Calculated properties

At the r²SCAN+SOC level, neutral antisite Pd on the Te sublattice in SrPdTe (#194) (24-atom supercell, referenced to the pure elements) (remark: doubtful: it includes the strain energy of another functional's geometry) shows an E_f of 2.7 eV.

According to r²SCAN+rVV10, a neutral Ir monovacancy in TaMoIr₂Co₄ (#38) (32-atom supercell, referenced to the pure elements) (remark: doubtful: it includes the strain energy of another functional's geometry) has an E_f of 3.3 eV.